First-principles data

PBEsol, quasi-harmonic to first order gives CuGe2P3 (Imm2) an αL (directional mean, 300 K, PBEsol) of 6.3 10⁻⁶/K, a linear thermal expansivity α averaged from 300 K to 1000 K using the PBEsol functional of 7.3 10⁻⁶/K, a GGA-PBEsol mean Grüneisen coefficient at room temperature of 0.85 and an αV BT (300 K, PBEsol) of 1.63 MPa/K. In experiments on CuGe2P3 (phase not stated), the linear thermal expansion coefficient is 8.21 10⁻⁶/K (300 K).
PBEsol, quasi-harmonic to first order predicts that DyPtGa (Pnma) has an αL (directional mean, 300 K, PBEsol) of 11.3 10⁻⁶/K, a linear thermal expansivity α averaged from 300 K to 1000 K using the PBEsol functional of 11.7 10⁻⁶/K, a GGA-PBEsol mean Grüneisen coefficient at room temperature of 1.95 and an αV BT (300 K, PBEsol) of 4.21 MPa/K.
PBEsol, quasi-harmonic to first order predicts that B33 TiNi (#63) has an αL (directional mean, 300 K, PBEsol) of 10.1 10⁻⁶/K, a linear thermal expansivity α averaged from 300 K to 1000 K using the PBEsol functional of 10.8 10⁻⁶/K and a GGA-PBEsol mean Grüneisen coefficient at room temperature of 1.63. When TiNi (phase not stated) is measured, the linear thermal expansion coefficient is 10.4 10⁻⁶/K (297 to 1173 K, Ti-55 wt% Ni, nominally equiatomic).
PBEsol, quasi-harmonic to first order predicts that Pr₂MgAu₅Hg₂ (#166) has an αL (directional mean, 300 K, PBEsol) of 18.6 10⁻⁶/K, a GGA-PBEsol mean Grüneisen coefficient at room temperature of 2.71 and an αV BT (300 K, PBEsol) of 5.16 MPa/K.
PBEsol, quasi-harmonic to first order predicts that Ti4C3N (Pm-3m) has an αL (directional mean, 300 K, PBEsol) of 6.1 10⁻⁶/K, a linear thermal expansivity α averaged from 300 K to 1000 K using the PBEsol functional of 7.8 10⁻⁶/K, a GGA-PBEsol mean Grüneisen coefficient at room temperature of 1.72 and an αV BT (300 K, PBEsol) of 4.97 MPa/K.
PBEsol, quasi-harmonic to first order predicts that Al₄ZrN₅ (#160) has an αL (directional mean, 300 K, PBEsol) of 4.9 10⁻⁶/K, a linear thermal expansivity α averaged from 300 K to 1000 K using the PBEsol functional of 6.6 10⁻⁶/K, a GGA-PBEsol mean Grüneisen coefficient at room temperature of 1.19 and an αV BT (300 K, PBEsol) of 2.93 MPa/K.
PBEsol, quasi-harmonic to first order predicts that NiGa5 (I4/mcm) has an αL (directional mean, 300 K, PBEsol) of 18.7 10⁻⁶/K, a GGA-PBEsol mean Grüneisen coefficient at room temperature of 1.90 and an αV BT (300 K, PBEsol) of 4.86 MPa/K.
PBEsol, quasi-harmonic to first order predicts that Ca3Au6Ga5 (Immm) has an αL (directional mean, 300 K, PBEsol) of 18.7 10⁻⁶/K, a GGA-PBEsol mean Grüneisen coefficient at room temperature of 2.24 and an αV BT (300 K, PBEsol) of 4.72 MPa/K.
PBEsol, quasi-harmonic to first order gives LaB2C4 (Cc) an αL (directional mean, 300 K, PBEsol) of 3.1 10⁻⁶/K, a linear thermal expansivity α averaged from 300 K to 1000 K using the PBEsol functional of 4.4 10⁻⁶/K, a GGA-PBEsol mean Grüneisen coefficient at room temperature of 0.72 and an αV BT (300 K, PBEsol) of 1.22 MPa/K.
PBEsol, quasi-harmonic to first order predicts that D022 NbAl₃ (#139) has an αL (directional mean, 300 K, PBEsol) of 9.0 10⁻⁶/K, a linear thermal expansivity α averaged from 300 K to 1000 K using the PBEsol functional of 9.9 10⁻⁶/K and a GGA-PBEsol mean Grüneisen coefficient at room temperature of 1.52.
PBEsol, quasi-harmonic to first order gives LaPdGe (#62) an αL (directional mean, 300 K, PBEsol) of 15.3 10⁻⁶/K, a linear thermal expansivity α averaged from 300 K to 1000 K using the PBEsol functional of 15.6 10⁻⁶/K, a GGA-PBEsol mean Grüneisen coefficient at room temperature of 2.06 and an αV BT (300 K, PBEsol) of 4.01 MPa/K.
PBEsol, quasi-harmonic to first order predicts that SrAlSi (#187) has an αL (directional mean, 300 K, PBEsol) of 14.0 10⁻⁶/K, a linear thermal expansivity α averaged from 300 K to 1000 K using the PBEsol functional of 14.9 10⁻⁶/K and a GGA-PBEsol mean Grüneisen coefficient at room temperature of 1.35.
PBEsol, quasi-harmonic to first order gives ScMoB₂ (#62) an αL (directional mean, 300 K, PBEsol) of 6.0 10⁻⁶/K, a linear thermal expansivity α averaged from 300 K to 1000 K using the PBEsol functional of 7.3 10⁻⁶/K, a GGA-PBEsol mean Grüneisen coefficient at room temperature of 1.33 and an αV BT (300 K, PBEsol) of 3.54 MPa/K.
PBEsol, quasi-harmonic to first order predicts that Yb₂AlGe₂ (#127) has an αL (directional mean, 300 K, PBEsol) of 15.2 10⁻⁶/K, a linear thermal expansivity α averaged from 300 K to 1000 K using the PBEsol functional of 15.8 10⁻⁶/K, a GGA-PBEsol mean Grüneisen coefficient at room temperature of 1.59 and an αV BT (300 K, PBEsol) of 3.19 MPa/K.
PBEsol, quasi-harmonic to first order predicts that ZrNbSi (#139) has an αL (directional mean, 300 K, PBEsol) of 6.2 10⁻⁶/K, a linear thermal expansivity α averaged from 300 K to 1000 K using the PBEsol functional of 6.9 10⁻⁶/K, a GGA-PBEsol mean Grüneisen coefficient at room temperature of 1.40 and an αV BT (300 K, PBEsol) of 2.97 MPa/K.
PBEsol, quasi-harmonic to first order predicts that Ag₆ZnGa (#225) has an αL (directional mean, 300 K, PBEsol) of 20.4 10⁻⁶/K and a GGA-PBEsol mean Grüneisen coefficient at room temperature of 2.73.